Simulation summary

PBE predicts that a neutral W-on-Nb antisite (site 1 of 2) in Nb2W2SSe7 [P3m1] (48-atom cell) has a DOS within ~0.4 eV of EF of 0.348 states/eV per atom.